Calculated properties

strained cells' levels (r²SCAN, without spin-orbit coupling) run on CaAl2Si2-type BaMg2As2 (P-3m1, no. 164), temperature: 300, bands: hse06, carriers: holes, doping: 19 finished: DP constant for holes = 2.7 eV
Boltzmann equation in r²SCAN run on cubic barium fluoride (Fm-3m, no. 225), temperature: 300 finished: avg. lattice thermal conductivity (LTC) at 300 K with the r2SCAN meta-GGA = 8 W/(m·K), minimum over directions of the lattice thermal conductivity κl at 300 K from r2SCAN Boltzmann transport = 7.98 W/(m·K), ratio of largest to smallest principal lattice thermal conductivity at 300 K from the phonon Boltzmann equation at the r²SCAN level = 1.00, mean fractional phonon linewidth at T = 300 K from r²SCAN Boltzmann transport calculations = 2.64 %, r2SCAN BTE coherent share of κ_lat at 300 K = 1.50 %; vs experiment: thermal conductivity 11.7 W/(m K)
r²SCAN, an upper bound run on CaZn3O4 (Pmn21, no. 31) finished: stabilisation energy of the polar phase relative to the non-polar reference = 31.2 meV atom⁻¹, polarisation reversal barrier = 31.2 meV atom⁻¹
r²SCAN, from the optical spectrum run on Ga3Al (P42/mnm) finished: plasma frequency of the Drude term = 5.62 eV
r2SCAN run on BaAu2O2 (I4/mmm, no. 139) finished: total magnetic moment per atom = 0.00 μB per atom
r2SCAN run on BaZnGa (P6/mmm, no. 191), spin-orbit: if heavy finished: logarithmic average phonon frequency ω_log in r2SCAN, including any spin-orbit correction = 9.4 meV, r2SCAN London penetration depth λL in the clean limit, including any SOC correction = 62 nm, intrinsic coherence length ξ0 (r²SCAN, SOC-corrected where applicable) = 452 nm, spread of the SC gap Δ(k) over the FS (r2SCAN, incl. any SOC correction) = 53 %, r2SCAN λ⟨ω²⟩ with spin-orbit correction where applied = 76 meV²
r2SCAN run on Al4As2S3 (Pca21, no. 29) finished: calculated energy gap = 2.89 eV
r2SCAN run on LuTi2B4C (R-3m, no. 166) finished: bulk elastic modulus = 225 GPa
PBEsol with the coupling to phonons run on Sc6O5 (C2/m) finished: electronic specific heat coefficient γ = 16.32 mJ/(mol K²)
HSE06 run on Li5Ni4GaTi2O12 (C2, no. 5) finished: calculated smallest direct gap = 4.19 eV
DD-RSH-CAM with spin-orbit coupling run on CsBa2GeO4F (I4/mcm, no. 140) finished: calculated excess of the smallest direct bandgap over the fundamental bandgap at the DD-RSH-CAM level = 0.25 eV
r2SCAN run on ScIn3S6 (P-31c) finished: total magnetic moment per atom = 0.00 μB per atom